DFT results

When K₃TaNb₂O₉ in Cm (+2% isotropic strain within the (100) plane) is calculated with DFT (PBEsol), the d_max from O to its first coordination shell is 2.181 angstrom and the strain component in the direction normal to (100) is -1.460 %.
When SiC7 in P-43m (+2.4% biaxial strain in the (001) plane) is calculated with MEAM (force field), the energy relative to the unstrained structure is 9.845 meV/atom and the mean biaxial stress (tension positive) is 10.60 GPa.